DFT results

B3LYP-D4/C-PCM with no outer waters predicts that [FeCl(H2O)5]²⁺(aq) (octahedral coordination, spin sextet) has a d(Fe–Cl) of 2.225 Å, a length of the shortest Fe–OH₂ bond of 2.075 Å and a length of the longest iron–water bond of 2.118 Å.